Crystal & System & Functional & Closest nonbonded contact between adsorbate Zr and surface F [Å] & Largest change in Zr-C bond length on adsorption [Å] & Largest change in Zr-N bond length on adsorption [Å] \\
\hline
ZrCp(NMe2)3 adsorbed on β-Si3N4(0001) with 6.0 F and 6.0 NH per nm² & associative (non-dissociative) adsorption at 0.67 nm⁻² & r2SCAN+rVV10 & 3.59 & -0.049 & 0.033 \\